Simulation summary

Compound & Space group & System & Theory & DOS near EF (about ±0.4 eV) [states/eV per atom] \\
\hline
Mo2WC3 & P-6m2 & substitutional Nb on the Mo site, 25% Nb doping & LDA (VWN) & 0.304 \\